Ru(CH3)2Cl2···Al(CH3)2Cl product complex formed by gas-phase ligand exchange between Ru(CH3)Cl3 and Al(CH3)3, singlet state | ωB97X-D3(BJ) (remark: a ground state's spin is unsure) | entropy relative to the separated reactants at 298 K and 1 bar -185.0 J/(mol K)